{"compound": "SiO2/4H-SiC (polar faces)", "system": "O atom (bonded to 3 Si at 1.75 to 1.78 Å; 1.8 Å from the defect's centre; 4.0 Å into the amorphous SiO2 from the interface at the Si face (0001) of 4H-SiC) at a Si dangling bond (backed by three O) (charge +1; 4.3 Å into the amorphous SiO2 from the interface at the Si face (0001) of 4H-SiC) in a stack", "method": "r2SCAN ΔSCF on HSE06 geometries", "remark": "atoms' shifts narrowly missed their lab check; one small model of the interface", "XPS binding-energy shift of O 1s from the same atom's defect-free value [eV]": 2.83}
{"compound": "amorphous In-Ga-Zn-O (In:Ga:Zn = 1:3:2)", "system": "O atom (neighbours Zn at 1.90 Å (which has 3 O), Ga at 2.02 Å (5 O), Ga at 2.13 Å (5 O), In at 2.19 Å (6 O); 3.63 Å from the defect) at interstitial H (charge -1; as H on metal; nearest metals Ga at 1.6 Å, Ga at 2.4 Å, Zn at 2.4 Å, Ga at 2.8 Å and Zn at 2.9 Å)", "method": "r2SCAN ΔSCF", "remark": "not checked against measurements; a learned potential made the glass; usually not the lowest form at this charge; includes a lasting rearrangement of the glass; without the cell's charged background, about 0.2 eV higher per unit of positive charge", "O 1s XPS binding energy shift vs. the mean over O atoms in the defect-free film [eV]": 0.05}
{"compound": "non-crystalline HfO2 layer over a non-crystalline Al2O3 underlayer", "system": "O atom (bonded to 2 Hf at 1.91 to 1.98 Å with an angle of 155°; 3.1 Å into the amorphous HfO2 from the interface) in a stack", "method": "PBEsol ΔSCF on HSE06 geometries", "remark": "atoms' shifts narrowly missed their lab check; one small model of the interface", "O 1s BE shift (reference: mean peak position inside the amorphous HfO2 film) [eV]": -0.56, "initial-state O 1s CLS (vs. a-HfO2 interior average) [eV]": -0.59, "final-state contribution to the O 1s core-level shift relative to the mean line inside the amorphous HfO2 [eV]": 0.03}
{"compound": "bare monoclinic HfO2(001)", "system": "O atom (in C2H3O; bonded to C, and to Hf of the surface) of reacted acetic acid (split into C2H3O (on Hf and O) and OH (on Hf)), coverage 0.95 per nm²", "method": "HSE06 ΔSCF on r2SCAN+rVV10 geometries", "remark": "not checked against measurements; the surface is metastable, as it has a lower form; other products may be lower", "O 1s core-level shift (CLS) from the line of O bound to C in gas-phase AcOH [eV]": -0.07}
{"compound": "amorphous In-Ga-Zn-O (In:Ga:Zn = 1:1:4)", "system": "O atom (neighbours Ga at 1.82 Å (which has 4 O), Zn at 1.92 Å (4 O), In at 2.15 Å (4 O); 2.68 Å from the defect) at an O vacancy (charge +2; the missing O was bonded to 2 Ga and 1 Zn; nearest metals Zn at 2.6 Å, Ga at 3.0 Å, Zn at 3.1 Å, Ga at 3.1 Å and In at 3.1 Å)", "method": "HSE06 ΔSCF on r2SCAN geometries", "remark": "not checked against measurements; a learned potential made the glass; includes a lasting rearrangement of the glass; without the cell's charged background, about 0.2 eV higher per unit of positive charge", "O 1s XPS binding energy shift vs. the mean over O atoms in the defect-free film [eV]": 0.24}
{"compound": "low-density a-InGaZnO4 (ρ = 5.24 g/cm³)", "system": "O atom (neighbours Ga at 1.86 Å (which has 3 O), In at 2.12 Å (5 O), In at 2.19 Å (5 O); 3.13 Å from the defect) at an O vacancy (charge 0; the missing O was bonded to 1 In, 1 Ga and 2 Zn; nearest metals Ga at 1.5 Å, In at 1.9 Å, Zn at 2.4 Å, Zn at 2.5 Å and Zn at 3.6 Å)", "method": "r2SCAN ΔSCF", "remark": "not checked against measurements; a learned potential made the glass", "O 1s XPS binding energy shift vs. the mean over O atoms in the defect-free film [eV]": 0.08}
{"compound": "amorphous In-Ga-Zn-O (In:Ga:Zn = 1:2:1)", "system": "hydroxyl's O at an O vacancy holding two H (charge +2)", "method": "HSE06 ΔSCF on r2SCAN geometries", "remark": "a learned potential made the glass; without the cell's charged background, about 0.2 eV higher per unit of positive charge; some sites include a lasting rearrangement of the glass", "mean O 1s core-level binding-energy shift over 4 sites (relative to the O mean in the defect-free film) [eV]": 1.40, "O 1s chemical shift with respect to the average O 1s binding energy in the defect-free film, lowest of 4 sites [eV]": 0.85, "O 1s core-level binding energy shift relative to the O average in the defect-free film (maximum over 4 sites) [eV]": 2.10}
{"compound": "amorphous In-Ga-Zn-O (In:Ga:Zn = 3:1:2)", "system": "hydroxyl's O at an O vacancy holding two H (charge +2)", "method": "r2SCAN ΔSCF", "remark": "a learned potential made the glass; without the cell's charged background, about 0.2 eV higher per unit of positive charge; some sites include a lasting rearrangement of the glass", "mean O 1s core-level binding-energy shift over 5 sites (relative to the O mean in the defect-free film) [eV]": 1.42, "O 1s chemical shift with respect to the average O 1s binding energy in the defect-free film, lowest of 5 sites [eV]": 1.20, "O 1s core-level binding energy shift relative to the O average in the defect-free film (maximum over 5 sites) [eV]": 2.10}
{"compound": "(111) surface of iridium with 25% of its fcc hollows occupied by oxygen in a 2×2 superstructure", "system": "O atom (in C2F3O2; bonded to C, and to Ir of the surface; one of 2 alike) of reacted CF3COOH (split into C2F3O2 (on Ir) and H (on O)), 0.98 nm⁻² coverage", "method": "PBEsol ΔSCF on r2SCAN+rVV10 geometries", "remark": "not checked against measurements; other products may be lower", "O 1s binding energy shift relative to O bonded to C in gas-phase CF3COOH (work function of the adsorbate-free surface added) [eV]": -1.85}
{"compound": "α-Al2O3", "space_group": "No. 167", "system": "interstitial Al (Al_{i}), charge -1, atom: O with 4 Al at 1.82 to 2.33 Å, 3.3 Å from the defect", "method": "PBEsol ΔSCF on r2SCAN geometries", "remark": "such values missed their lab check", "ΔEB(O 1s) relative to the perfect crystal [eV]": -1.01}
{"compound": "amorphous In-Ga-O with In:Ga = 2:1", "system": "O atom (neighbours Ga at 1.86 Å (which has 4 O), Ga at 1.88 Å (4 O), In at 2.08 Å (5 O); 1.87 Å from the defect) at an O vacancy (charge +2; the missing O was bonded to 3 In and 1 Ga; nearest metals Ga at 2.1 Å, In at 2.4 Å, In at 2.6 Å, Ga at 3.2 Å and In at 3.3 Å)", "method": "HSE06 ΔSCF on r2SCAN geometries", "remark": "not checked against measurements; a learned potential made the glass; without the cell's charged background, about 0.2 eV higher per unit of positive charge", "O 1s XPS binding energy shift vs. the mean over O atoms in the defect-free film [eV]": 0.93}
{"compound": "4H-SiC(0001)/Al2O3 interface structure", "system": "O atom (bonded to 3 Al at 1.78 to 1.81 Å; 1.7 Å into the amorphous Al2O3 from the interface at the C face (000-1) of 4H-SiC) in a stack", "method": "r2SCAN ΔSCF on HSE06 geometries", "remark": "atoms' shifts narrowly missed their lab check; one small model of the interface", "O 1s BE shift (reference: mean peak position inside the amorphous Al2O3 film) [eV]": 0.25}
{"compound": "bare RuAl(110)", "system": "O atom (in C5MoO5; bonded to C and Mo) of reacted Mo(CO)6 (split into C5MoO5 (on Al and Ru) and CO (on Al and Ru)), coverage 1.00 per nm²", "method": "r2SCAN ΔSCF on r2SCAN+rVV10 geometries", "remark": "not checked against measurements; other products may be lower", "core-level shift (CLS) of O 1s, after addition of the surface's pre-adsorption work function, with respect to O bound to C in the free hexacarbonylmolybdenum(0) molecule [eV]": -4.06, "initial-state part of the O 1s shift (relative to O bonded to C in gaseous hexacarbonylmolybdenum, after adding the adsorbate-free surface's work function) [eV]": -1.26, "final-state (screening) part of the O 1s shift (relative to O bonded to C in gaseous hexacarbonylmolybdenum, after adding the adsorbate-free surface's work function) [eV]": -2.80}
{"compound": "OH-terminated amorphous SiO2 (4.1 OH nm⁻²)", "system": "O atom (in a molecule with no bond to the surface; bonded to H and C; donating an H bond to O) of intact adsorbed acetylacetone (enol), 0.69 nm⁻² coverage", "method": "PBEsol ΔSCF on r2SCAN+rVV10 geometries", "remark": "not checked against measurements; one small patch, and a learned potential made the glass; the surface is metastable, as it has a lower form", "core-level O 1s binding-energy shift (relative to O bonded to H and C in gaseous Hacac) [eV]": 0.04}
{"compound": "amorphous In-Ga-Zn-O (In:Ga:Zn = 2:2:1)", "system": "O atom (neighbours Ga at 1.81 Å (which has 4 O), Zn at 1.91 Å (4 O), In at 2.11 Å (6 O)), quenched sample no. 3, free of defects", "method": "HSE06 ΔSCF on r2SCAN geometries", "remark": "not checked against measurements; a learned potential made the glass", "O 1s XPS binding energy shift vs. the mean over O atoms in the defect-free film [eV]": -0.12}
{"compound": "hydroxylated MgO(111), with 13.1 bridging OH per nm²", "system": "O atom (bonded to O and 3 Mg of the surface) of reacted atomic O (turned into HO2 (with OH from the slab, on Mg)), coverage 1.09 per nm²", "method": "r2SCAN ΔSCF on r2SCAN+rVV10 geometries", "remark": "not checked against measurements; other products may be lower; less sure, as electrons probably drifted into a level that the hole pulls down", "O 1s core-level shift with respect to O bound to 2 H atoms in gaseous H2O [eV]": -5.00, "final-state term of ΔBE(O 1s) vs. gas-phase H2O (reference O bonded to 2 H) [eV]": -2.82}
{"compound": "cubic In2O3", "system": "O–O complex (O_{i}–O_{i}), charge 0, atom: O with 1 O at 1.49 Å and 2 In at 2.09 to 2.18 Å, part of the defect", "method": "HSE06 ΔSCF on r2SCAN geometries", "remark": "such values missed their lab check", "ΔEB(O 1s) relative to the perfect crystal [eV]": 1.77}
{"compound": "hydrogen-passivated Si(100)-2×1 surface with a single H on every dimer atom", "system": "O atom (in C4H9O; bonded to C, and to Si of the surface) of reacted butanal (turned into C4H9O (with H from the slab, on Si)), 0.85 nm⁻² coverage", "method": "PBEsol ΔSCF on r2SCAN+rVV10 geometries", "remark": "not checked against measurements; other products may be lower", "core-level O 1s binding-energy shift (relative to O bonded to C in gaseous butanal) [eV]": -2.05}
{"compound": "amorphous In-Ga-Zn-O (In:Ga:Zn = 1:1:2)", "system": "O atom (of those within 4 Å) whose 1s level changes most at an O vacancy holding one H (charge +1)", "method": "r2SCAN ΔSCF", "remark": "not checked against measurements; a learned potential made the glass; without the cell's charged background, about 0.2 eV higher per unit of positive charge; some sites include a lasting rearrangement of the glass", "mean O 1s core-level binding-energy shift over 17 sites (relative to the O mean in the defect-free film) [eV]": 0.22, "O 1s chemical shift with respect to the average O 1s binding energy in the defect-free film, lowest of 17 sites [eV]": -0.93, "O 1s core-level binding energy shift relative to the O average in the defect-free film (maximum over 17 sites) [eV]": 0.78}
{"compound": "amorphous In-Ga-Zn-O (In:Ga:Zn = 3:2:1)", "system": "O atom (neighbours Ga at 1.82 Å (which has 4 O), Ga at 1.93 Å (4 O), In at 2.08 Å (5 O); 2.7 Å from the defect) at an O vacancy (charge +2; the missing O was bonded to 2 In and 1 Ga; nearest metals In at 2.0 Å, In at 2.4 Å, Ga at 2.6 Å, Ga at 3.0 Å and Ga at 3.4 Å)", "method": "r2SCAN ΔSCF", "remark": "not checked against measurements; a learned potential made the glass; without the cell's charged background, about 0.2 eV higher per unit of positive charge", "O 1s XPS binding energy shift vs. the mean over O atoms in the defect-free film [eV]": 0.80}
{"compound": "Ru(0001), with a quarter layer of O in hcp hollows (2×2)", "system": "O atom (in C8H10O2Ru; bonded to C, and to Ru of the surface; one of 2 alike) of the adsorbed product of the step Ru(dmbd)(CO)3 → Ru(dmbd)(CO)2* + CO* (dmbd = 2,3-dimethylbutadiene), coverage 0.99 per nm²", "method": "r2SCAN ΔSCF on r2SCAN+rVV10 geometries", "remark": "not checked against measurements; the product may have lower forms", "ΔBE(O 1s) vs. O bonded to C in Ru(dmbd)(CO)3(g) (adsorbate-free surface work function added) [eV]": -2.94, "initial-state part of the O 1s shift (relative to O bonded to C in gaseous Ru(dmbd)(CO)3, after adding the adsorbate-free surface's work function) [eV]": 0.04, "final-state (screening) part of the O 1s shift (relative to O bonded to C in gaseous Ru(dmbd)(CO)3, after adding the adsorbate-free surface's work function) [eV]": -2.98}
{"compound": "non-crystalline Al2O3 layer over a non-crystalline In3GaZn2O8 underlayer", "system": "O atom (bonded to 1 Al at 1.90 Å and 2 In at 2.00 to 2.10 Å; 2.8 Å from the defect's centre; 0.6 Å into the amorphous In3GaZn2O8 from the interface) at an O vacancy with added F (charge +1; 2.6 Å into the amorphous In3GaZn2O8 from the interface) in a stack", "method": "HSE06 ΔSCF", "remark": "atoms' shifts narrowly missed their lab check; one small model of the interface", "O 1s BE shift (reference: mean peak position inside the amorphous In3GaZn2O8, defect absent) [eV]": 0.32}
{"compound": "o-phase Hf0.5Zr0.5O2 with W(001) top and bottom electrodes and 6.0 added O per nm²", "system": "O atom (bonded to 2 Hf at 2.06 to 2.18 Å and 1 W at 2.09 Å; 2.0 Å from the defect's centre; 2.1 Å into the orthorhombic Hf0.5Zr0.5O2 from the electrode's outer plane that the polarization points away from) at an O vacancy (3.9 Å into the orthorhombic Hf0.5Zr0.5O2 from the electrode's outer plane that the polarization points away from) in a stack", "method": "r2SCAN ΔSCF", "remark": "atoms' shifts narrowly missed their lab check; one small model of the interface; the stack has a lower, rebuilt form; includes a wider rearrangement of the stack", "XPS binding-energy shift of O 1s from the same atom's defect-free value [eV]": 0.40}
{"compound": "non-crystalline Al2O3 layer over a non-crystalline InGaZn4O7 underlayer", "system": "O atom (bonded to 2 Al at 1.73 to 1.78 Å and 1 Zn at 2.10 Å; 2.6 Å from the defect's centre; 0.2 Å into the amorphous InGaZn4O7 from the interface) at C on O's site with added H (charge -1; 1.6 Å into the amorphous InGaZn4O7 from the interface) in a stack", "method": "r2SCAN ΔSCF on HSE06 geometries", "remark": "atoms' shifts narrowly missed their lab check; one small model of the interface; a lower structure may be missing", "XPS binding-energy shift of O 1s from the same atom's defect-free value [eV]": -0.67}